Calculated properties

According to HSE03, Mg2Ni10AsP3 [C2] has a density of states within about 0.4 eV of the Fermi energy of 0.416 states/eV per atom.